First-principles data

Compound, Symmetry, Case, Method, Remark, Result
VSn2PtS7Te, Cm, -, LAK, doubtful: it includes the strain energy of another functional's geometry, ΔE_f -0.50 eV/atom
IrSnSe4, C2/m, "sheet, 1 layer", r²SCAN+D3(BJ)-ATM, -, ΔE_f -0.29 eV/atom
KNbO3, Amm2, "Se substituting for Nb, 1 in 6", DFT-r2SCAN, -, total magnetization of the cell 1 μB; largest local magnetic moment (spin contribution) 0.229 μB
VRh2Ga, P4/mmm, "Ru_{Rh}, 1/16 substitution", DFT-HSE06, "doubtful: the cells may differ in a second way, such as a distortion that only some of them made, so their differences needn't come from the stated change", electronic density of states near the Fermi level (within about 0.4 eV) 0.318 states/eV per atom
(101) MgTaN2 surface, I4_1/amd, 7.7 Å thick film, DFT-HSE06, -, theoretical energy band gap 0.00 eV
MnCu2Al Heusler alloy, Fm-3m, "Si substituting for Al, 25% Si", LDA (VWN), "doubtful: the k-mesh, or the interpolation on it, may be too coarse", electronic density of states near the Fermi level (within about 0.4 eV) 0.408 states/eV per atom; electron spin polarization in an energy window around E_F -21.26 %
(001) Pt3Sn4 surface, C2/m, 10.8 Å thick film, DFT-HSE06, -, work function Φ 4.58 eV
plumboselite (Pb3SeO5), -, "sheet, 1L", DFT (LDA), -, conduction band minimum below the vacuum level 2.67 eV
Y4Cd4AlGa3, Imm2, -, PET-OMat-S (machine-learned potential), -, ΔE_f -0.45 eV/atom
(001) FePt2 surface, I4/mmm, 11.3 Å thick film, DFT-PBEsol, -, work function Φ 5.26 eV
CoNiCu2, R3m, "(11-20) surface, 3.7 Å film", DFT-HSE06, -, work function Φ 4.20 eV
AgCuAsO4, I-4, -, BEEF-vdW, -, theoretical HOMO-LUMO gap 0.052 eV
RbCaSb, P4/nmm, -, DFT-HSE06, -, atomic volume 41.3 Å³/atom
NiAl, P-3m1, "In_{Al} (next to 9 Al and 3 Ni), 1/27 substitution", DFT-r2SCAN, doubtful, substitution energy 0.61 eV
Ge11C, C2, -, DFT-PBEsol, -, atomic volume 18.7 Å³/atom
(110) Rh8Sn surface, I4/mmm, 11.5 Å thick film, optB86b-vdW, -, work function Φ 5.18 eV